{"compound": "O vacancy near the interface of a-SiO2 on ML MoS2", "system": "depth 6.5 Å in a-SiO2 from interface 2, 2-fold Si-coordinated site, E_F = E_V(1L-MoS2), O2 molecule as reference", "method": "HISS", "remark": "one site in one model; a nearby site is lower; a lower state of another sort isn't counted; not converged with the cell's size; not checked against measurements", "ΔE_f, charge state +1 [eV]": 7.69}
{"compound": "Rh3 cluster adsorbed on clean InP(110)", "system": "lowest-energy isomer located, incl. any surface reaction", "method": "r2SCAN+rVV10", "remark": "an atom lies within the surface; it reacts with the surface, and a lower structure may well be missing", "cluster net spin magnetic moment from Hirshfeld analysis [μB]": 0.4}
{"compound": "the reaction WBr5(g) + 5/8 Si2H6(g) → W(s) + 5/4 SiBr4(g) + 15/8 H2(g)", "method": "RPBE//rev-vdW-DF2", "remark": "this method missed its lab check, putting depositions too far uphill", "reaction energy (electronic) [eV]": -2.61, "ΔG_rxn (200 °C, each gas at 1 bar) [eV]": -3.30, "ΔG_rxn (300 °C, each gas at 1 bar) [eV]": -3.43, "ΔG_rxn (400 °C, each gas at 1 bar) [eV]": -3.55}
{"compound": "hexagonal Zr", "space_group": "P63/mmc", "system": "lanthanum diffusing by the vacancy mechanism, substitutional on the Zr site, paired with V_Zr", "method": "DFT (r2SCAN)", "La magnetic moment at the saddle point [μB]": 0.01, "V_rel (saddle point) [Å³]": -2.6, "d_min(La-Zr) at the TS [Å]": 3.14}